Calculated properties

r²SCAN run on Ge, O_{i}–N_{Ge} complex, at the measured lattice, charge 0, C1 symmetry, atom: the defect's N, with 3 Ge as neighbours (remark: the cell may be too small) finished: on-site force constant along the stiffest axis (all other atoms fixed) = 19.5 eV/Å², on-site IFC (intermediate axis, other atoms fixed) = 13.6 eV/Å², on-site IFC (softest axis, other atoms fixed) = 2.64 eV/Å²
r2SCAN on HSE06 geometries run on wurtzite ZnO (P63mc), Pd on Zn's site, charge -1, spin 1/2, about Cs symmetry, nucleus: O with 4 Zn at 1.96 to 1.99 Å, 3.25 Å from the atom with the most spin finished: quadrupolar coupling constant χ of oxygen-17 = 0.35 MHz, spin density integrated over the atom's Voronoi cell = 0.007 electrons
rev-vdW-DF2 run on α-Al2O3 (surface orientation (0001), no adsorbates), ordered monolayer of the carboxylic acid C7H5F9O2 (R-COOH → RCOO* + H*, R = 1H,1H,2H,2H-perfluorohexyl, H* on a surface anion) (remark: not checked against measurements; a small difference, which magnifies errors; at one density or more, includes a rearrangement of the surface) finished: reaction energy per additional molecule as coverage goes from 2.56 to 3.41 nm⁻² (negative if favourable) = -3.0 eV
optB88-vdW//rev-vdW-DF2 run on Co(N,N'-dimethylacetamidinato)* → Co* + N,N'-dimethylacetamidinate* on the CoSi2 (110) surface with an Co/Si termination, Me-amd: N,N'-dimethylacetamidinate (remark: this method puts whole depositions too far uphill) finished: ΔrE for separately adsorbed species = -0.50 eV
PBEsol run on a-HfO2 (6.7 OH/nm²), band of the antisymmetric Hf-O stretch of OH bonded to two Hf (mixed with the Hf-O stretch of O bonded to two Hf; the lower in wavenumber of 2 such; 2 modes per cell) at the reacting site after the step O-HfCl3* + H2O → O-HfCl2(OH)* + HCl (earlier: HfCl4 binds at O-H and loses Cl as HCl), 1.2 nm² cell (remark: not checked against measurements; one small patch, and a learned potential made the glass; the product may have lower forms; less sure, as it couples to atoms that were held; rough, from few k-points) finished: absolute IR intensity A per cell (E ∥ surface, both directions summed) = 150 km/mol
r²SCAN run on WC (#187), Br_{i}, most stable site, Br takes a site of C and pushes that atom out, Br next to 6 W and 9 C, host C displaced off the lattice sites, Br taken from Br2 gas (remark: not checked against measurements; the small cell strains the interstitial, raising its energy) finished: E_sol (no ZPE) = 10.84 eV, ZPE-corrected solution energy = 10.89 eV
HSE06 on r2SCAN geometries run on non-crystalline Ga2O3, O atom (bonded to 3 Ga at 1.84 to 1.89 Å) (the 3rd highest in coupling of 4 such), defect-free, quenched sample 5 (remark: such values missed their lab check; a learned potential made the glass) finished: oxygen-17 quadrupolar coupling C_Q = 6.05 MHz
r²SCAN run on W2N (I41/amd), free-standing 0.43 nm thick (100) film, 2 atomic layers, 300 K, current along [010] (remark: not checked against measurements) finished: ballistic conductance per unit width at E − EF = -0.2 eV = 6.37 G₀/nm, ballistic conductance per unit width at E − EF = -0.1 eV = 6.26 G₀/nm, ballistic conductance per unit width at E − EF = +0.1 eV = 5.70 G₀/nm, ballistic conductance per unit width at E − EF = +0.2 eV = 3.98 G₀/nm
LAK on r2SCAN geometries run on amorphous oxide with a metal composition of In:Ga:Zn = 3:2:1, O atom (bonded to 2 In and 2 Ga; 2.88 Å from the defect) at an O vacancy with one H 2.9 Å away (charge -1; as H on metal; the missing O was bonded to 1 In, 1 Ga and 2 Zn; the metals nearest to the vacant site are Ga at 1.7 Å, In at 1.9 Å, Zn at 2.2 Å, Zn at 2.3 Å and In at 3.6 Å) (remark: such values missed their lab check; a learned potential made the glass; it may ionize in a larger cell; metals trap two of the electrons, and in HSE06 such forms are almost never as stable as charge +1) finished: oxygen-17 quadrupolar coupling C_Q = -3.23 MHz
HSE06 on r2SCAN geometries run on amorphous oxide of In and Ga in the atomic ratio 2:1, O atom (bonded to 3 In and 1 Ga; 3.25 Å from the defect) at an O vacancy (charge +2; the missing O was bonded to 3 In; nearest metals In at 1.8 Å, In at 2.1 Å, In at 2.5 Å, In at 3.3 Å and Ga at 3.3 Å) (remark: such values missed their lab check; a learned potential made the glass; includes a lasting rearrangement of the glass) finished: oxygen-17 quadrupolar coupling C_Q = -1.84 MHz
HSE06 on r2SCAN geometries run on SiC (#216), Ga_Si at the C-core Lomer edge dislocation, Burgers vector 1/2⟨110⟩, line along ⟨110⟩, glide plane (001), core structure: 5/7 ring, one defect per 12.3 Å of line (remark: not checked against measurements; the crystal between the cell's cores is strongly sheared) finished: thermodynamically stable defect charge state at the core, midgap Fermi level = -1 e, most stable charge state in the bulk with the Fermi level at mid-gap = -1 e, (0/-1) transition level above the bulk valence band maximum for the defect in bulk material = 0.25 eV
optB88-vdW//rev-vdW-DF2 run on the reaction Ru(C6H6)(chd)* → Ru(cyclo[CCHCHCHCHCH])(chd)* + H* on Ru(10-15) precovered with 5.9 O per nm², 1.69 nm² cell, chd: 1,3-cyclohexadiene (remark: the same calculation in rev-vdW-DF2 missed its lab check on clean surfaces' barriers; the layer rearranges into a higher form than its reference, and a lower one may exist; an adsorbate's ring lies on the surface, and has nearly left its metal; the search may have missed a lower arrangement of the layer) finished: activation barrier relative to the adsorbed reactant = 0.57 eV